- Mo₁₃O₃₃ (space group No. 1): r²SCAN+U net spin moment 0.00 μB per atom
- Ga₂Mn₃O₈ (space group No. 12): r²SCAN+U net spin moment 0.00 μB per atom
- BaCl₈Gd₂ (space group No. 12): r²SCAN+rVV10 net spin moment 1.27 μB per atom
- Ca₄CrFe₃O₁₀ (space group No. 14): r²SCAN+U net spin moment 0.00 μB per atom
- GeLa₃Zn (space group No. 2): r²SCAN net spin moment 0.21 μB per atom
- Sn₂Y₃Zn (space group No. 62): r²SCAN net spin moment 0.06 μB per atom
- As₂ScTi₂Zr (space group No. 107): r²SCAN net spin moment 0.00 μB per atom
- FePd₁₂Ti₃ (space group No. 123): r²SCAN net spin moment 0.00 μB per atom
- BiCuIrO₆ (space group No. 7): r²SCAN net spin moment 0.00 μB per atom
- quadruple perovskite BiMn₇O₁₂ (space group No. 8): r²SCAN+U net spin moment 1.40 μB per atom
- Rb2VSe5 (space group C2): r²SCAN+rVV10 net spin moment 0.00 μB per atom
- Co₂CrTe₆ (space group No. 146): r²SCAN net spin moment 0.00 μB per atom
- CoCrRh₂ (space group No. 47): r²SCAN net spin moment 0.00 μB per atom
- Li3NpV2S6 (space group C2/m): r²SCAN net spin moment 0.00 μB per atom
- LiCd2MoF8 (space group Cmmm): r²SCAN+U net spin moment 0.25 μB per atom
- Ag₂F₈SrTl (space group No. 10): r²SCAN net spin moment 0.08 μB per atom